Calculated properties

rev-vdW-DF2 gives HP1-SiS2 (P21/c) a hole mass (harmonic mean over directions) of 1.407 m_e.